RbCl3 (space group R-3m) / TASK (remark: doubtful) / hole mass (harmonic mean over directions): 2.456 m_e
KCsTeSe (space group P3m1), +2.4% uniaxial strain along [11-20] / DFT (LDA) (remark: doubtful: it relaxed to a cell whose proportions differ from the given one's by over 8%) / hole mass (harmonic mean over directions): 1.271 m_e / energy relative to the unstrained cell: 0.698 meV/atom / uniaxial stress, positive in tension: 0.184 GPa
BaP2O6 (space group C2/c), on the lattice of BaAs2O6 / DFT-r2SCAN / hole mass (harmonic mean over directions): 2.801 m_e
KSbF4 (space group C2) / DFT-r2SCAN (remark: doubtful) / hole mass (harmonic mean over directions): 4.242 m_e
beta-Bi2O3 / vdW-DF-cx (remark: doubtful) / hole mass (harmonic mean over directions): 2.013 m_e
AuBGeS4 (space group I-4) / DFT-PBEsol / hole mass (harmonic mean over directions): 1.130 m_e / shear modulus (Hill average): 22.64 GPa / Young's modulus (Hill average): 60.60 GPa / elastic constant C11: 87.32 GPa / elastic constant C12: 36.42 GPa
HgPbCs2Cl6 (space group Fm-3m), -3.6% uniaxial strain along [111], other dimensions held / TASK / hole mass (harmonic mean over directions): 0.474 m_e
ZnCdMgSe3 (space group P63mc), at 3 GPa / DFT-r2SCAN / hole mass (harmonic mean over directions): 0.514 m_e / median energy of the optical transitions: 6.170 eV